{"compound": "In2TeO6", "space_group": "P42/mnm", "system": "carriers: electrons, level: amset-hse06, length: 40, thickness: 5, oxide: 1.5, gates: 1, supply: 1, off: -10", "method": "DEVSIM, from AMSET on HSE06's bands", "NMOS drive current [μA/μm]": 788}